Compound; Space group; Functional; Result
Ac6AsP5; C2/m; r²SCAN+rVV10; "formation energy relative to the convex hull 1 meV atom⁻¹; cohesive energy of the solid 5.40 eV/atom; mass density 7.01 g/cm3; ΔEf with SOC -1.748 eV/atom"
K2Ga2Sn; I4/mmm; DFT-r2SCAN; "reflectance at 450 nm 54 %; reflectance at 550 nm 48 %; reflectance at 633 nm 48 %; reflectance at 650 nm 46 %"
Pb5(PO4)3I; P63/m; DFT-r2SCAN; "average net Bader charge per Pb atom 1.48 e; average net Bader charge per P atom 3.84 e; average net Bader charge per O atom -1.53 e; average net Bader charge per I atom -0.54 e"
CeSbTe; Pnma; r²SCAN+rVV10; formation energy from the elements -1.4 eV/atom
Y3ScIn; Cmcm; DFT-r2SCAN; number of electrons outside the atoms per formula unit 0.20
Sr2YCu2AlO7; Ima2; DFT-HSE06; computed minimum direct energy gap 3.47 eV
CaAl2Br8; C2/m; r²SCAN+rVV10 shifted to the HSE06 gap; "absorption threshold for vertical transitions at α = 1 μm⁻¹ 5.45 eV; computed E_onset − Eg 0.22 eV; absorption threshold for vertical transitions at α = 10 μm⁻¹ 6.21 eV; direct-transition absorption coefficient α(589 nm) 0.00 per μm; photovoltaic efficiency limit of a 0.5 μm film from direct optical transitions 0.0 %"
BaCuSn2Se4; Cmcm; r²SCAN+rVV10; "occupation n_5p per Sn atom 1.8; occupation n_4p per Se atom 4.8; EF-referenced center of mass of the occupied Se 4p partial DOS -2.97 eV"
MnAg2Au8; C2/m; DFT-r2SCAN; "μ_0M_s 0.28 T; electron spin polarisation at εF -3 %"
BaSrSi; P4/nmm; DFT-r2SCAN; "magnitude of e²qQ/h at the Sr site 0.400 MHz; highest Sr NQR frequency 0.067 MHz; electric field gradient Vzz at Si 0.078 ×10²¹ V/m²; η of the EFG at Si 0.00"
BaLaAuSe3; P2_1/m; r²SCAN+rVV10; "shortest Au–Se distance 2.66 Å; shortest La–Se distance 2.96 Å; shortest Ba–Se distance 3.29 Å"
LiInI4; P21/c; r²SCAN+rVV10 shifted to the HSE06 gap; "index of refraction along b at a wavelength of 589 nm 2.14; index of refraction at 589 nm for light polarized 34° from the c-axis 2.18; refractive index at 589 nm for light polarized at 36° to a 2.24"
ordered Hf0.75Zr0.25As0.5P0.5; P3m1; DFT-r2SCAN; "occupation n_5d per Hf atom 3.1; occupation n_4d per Zr atom 3.1; EF-referenced center of mass of the occupied Zr 4d partial DOS -3.15 eV; occupation n_4s per As atom 1.5; EF-referenced center of mass of the occupied As 4s partial DOS -11.56 eV; occupation n_4p per As atom 3.8"
Ca2NiCu4Ga3; P-4m2; DFT-r2SCAN; "modulus of rigidity (G) 21.2 GPa; Young's modulus 58.7 GPa; Poisson ratio 0.38; mass density 5.96 g/cm3; K 82.9 GPa; universal elastic anisotropy index 0.70"
PtVS4; P1; r²SCAN+rVV10; "single-crystal elastic constant C11 149 GPa; single-crystal elastic constant C12 40.9 GPa; single-crystal elastic constant C13 14.9 GPa; single-crystal elastic constant C22 147 GPa; single-crystal elastic constant C23 13.0 GPa; single-crystal elastic constant C33 39.0 GPa"
Tl3SmSb2Se6; C2/m; r²SCAN+rVV10; "electron density-of-states effective mass 0.23 m₀; 300 K effective density of conduction-band states NC 2.7e+18 per cm³; energy separation to the next conduction band 0.78 eV; mh* 1.1 m₀; valence band DOS mass 1.5 m₀; effective DOS Nv (T = 300 K) 4.5e+19 per cm³"
Dy3Cu3Sb4; I-43d; DFT-r2SCAN; V/N 22 Å^3/atom
La8Cu2In; C2/m; DFT-r2SCAN; "electric field gradient Vzz at Cu 3.14 ×10²¹ V/m²; η of the EFG at Cu 0.85; magnitude of e²qQ/h at the Cu site 16.7 MHz; highest Cu NQR frequency 9.31 MHz; electric field gradient Vzz at In -5.75 ×10²¹ V/m²; η of the EFG at In 0.08"
Sc4AgAuGa2; R-3m; DFT-r2SCAN; "Bader volume averaged over Sc sites 11.8 Å3; Bader volume averaged over Ag sites 25.8 Å3; Bader volume averaged over Au sites 29.7 Å3; Bader volume averaged over Ga sites 26.0 Å3"
ZrAl7; Fm-3m; DFT-r2SCAN; "CIELAB lightness L* 87; color coordinate a* 4; CIELAB b* 5; C* 7"
SrPdP6; C2/m; DFT-r2SCAN; "modulus of rigidity (G) 25.6 GPa; Young's modulus 65.0 GPa; Poisson ratio 0.27; mass density 3.64 g/cm3; K 34.8 GPa; universal elastic anisotropy index 3.2"
TiGeSe4; Cmc21; r²SCAN+rVV10; "electron mass parallel to the a-axis 0.43 m₀; effective mass of electrons along the crystallographic c axis 1.4 m₀; b-axis electron effective mass 1.7 m₀"
Fr2MnI5; I4mm; r²SCAN+U+rVV10; "electron effective mass in the ab plane 1.3 m₀; effective mass of electrons along the crystallographic c axis 16 m₀"
AuSb2H4F16; P-1; r²SCAN+rVV10; "modulus of rigidity (G) 9.8 GPa; Young's modulus 25.5 GPa; Poisson ratio 0.30; mass density 4.53 g/cm3; K 20.0 GPa; universal elastic anisotropy index 1.7"